Calculated properties

Q: What does r2SCAN+rVV10 give for a free-standing (111) slab of cubic (Fm-3m) ZrO2 with 8 cation layers (clean surface, symmetry-constrained) (remark: not checked against measurements; keeps its phase only while its symmetry is held; the k-mesh can miss a band edge)?
A: The electron affinity (from the bulk band edge, mean of both faces) is 3.30 eV.

Q: What does one-shot HSE06 on r2SCAN+rVV10 orbitals and geometries give for an m-Hf0.5Zr0.5O2 (-111) slab in vacuum (P21/c, 8 cation layers) (4 H2O adsorbed on each side of the slab per 44 Å² cell, alternating Hf and Zr cation planes) (remark: not checked against measurements; some molecules are loosely bound and turn easily; sensitive to the arrangement of H; the k-mesh can miss a band edge)?
A: The electron affinity (from the bulk band edge, face with the higher vacuum level) is 0.86 eV and the electron affinity (from the bulk band edge, face with the lower vacuum level) is 0.81 eV.

Q: What does one-shot HSE06 on r2SCAN+rVV10 orbitals and geometries give for a free-standing (011) slab of polar orthorhombic (Pca21) HfO2 with 8 cation layers (polar c axis, coverage of 1 HF per 37 Å² on each face) (remark: not checked against measurements; it may have no barrier to the lower form; sensitive to the arrangement of H; only metastable; the k-mesh can miss a band edge)?
A: The electron affinity (from the bulk band edge, polarization's positive face) is 1.48 eV and the electron affinity (from the bulk band edge, polarization's negative face) is 3.74 eV.

Q: What does one-shot HSE06 on r2SCAN+rVV10 orbitals and geometries give for a freestanding (210)-oriented brookite (Pbca) TiO2 film 2 cation layers thick (Miller indices referred to a 9.2 × 5.4 × 5.1 Å cell, clean surface) (remark: not checked against measurements; one-shot gaps come out too wide in this compound; the k-mesh can miss a band edge)?
A: The electron affinity (from the bulk band edge, mean of both faces) is 3.74 eV.